[DD-PBE0 on HSE06 geometries] β-silicon nitride, vacancy–hydrogen complex (Vac_N–H_i), charge -3, spin 1/2, on the N site with 3 Si at a mean 1.74 Å, about Cs symmetry, nucleus: N with 3 Si at 1.68 to 2.06 Å, 2.06 Å from the atom with the most spin: ¹⁴N Fermi contact hyperfine constant = 38.7 MHz, nitrogen-14 anisotropic hyperfine parameter (A∥ − a)/2 = 1.84 MHz, ¹⁴N nuclear quadrupole coupling constant = -2.19 MHz, local spin population from Voronoi analysis = 0.054 electrons
[PBEsol on HSE06 geometries] wurtzite GaN (space group P63mc), B on Ga's site next to interstitial N, charge +2, spin 1/2, about Cs symmetry, nucleus: N with 2 N at 1.39 Å and 1 B at 1.45 Å, part of the defect and with the most spin: ¹⁴N Fermi contact hyperfine constant = 19.5 MHz, nitrogen-14 anisotropic hyperfine parameter (A∥ − a)/2 = 27.9 MHz, ¹⁴N nuclear quadrupole coupling constant = 4.23 MHz, local spin population from Voronoi analysis = 0.449 electrons
[DD-PBE0 on HSE06 geometries] wurtzite aluminum nitride (space group P63mc, #186), nitrogen vacancy defect (Vac_N), charge 0, spin 1/2, about Cs symmetry, nucleus: N with 4 Al at 1.88 to 1.90 Å, 3.59 Å from the atom with the most spin, mean of 2 alike: ¹⁴N Fermi contact hyperfine constant = 9.11 MHz, nitrogen-14 anisotropic hyperfine parameter (A∥ − a)/2 = 1.07 MHz, ¹⁴N nuclear quadrupole coupling constant = 0.19 MHz, local spin population from Voronoi analysis = 0.024 electrons
[r2SCAN on HSE06 geometries] sinoite (disilicon dinitride oxide), oxygen–silicon divacancy (Vac_O–Vac_Si), charge -3, spin 1/2, about C1 symmetry, nucleus: N with 3 Si at 1.72 to 1.76 Å, 1.76 Å from the atom with the most spin (remark: in a test radical the isotropic part was over 25% off the all-electron value): ¹⁴N Fermi contact hyperfine constant = 33.3 MHz, nitrogen-14 anisotropic hyperfine parameter (A∥ − a)/2 = 4.61 MHz